DFT results

CsLa2CuTeSe3 (space group Cmcm); r2SCAN+rVV10; formation enthalpy: -1.75 eV atom⁻¹
C12H28Cl2CuN4O10 (space group #2); r2SCAN+rVV10; spontaneous magnetization: 0.025 T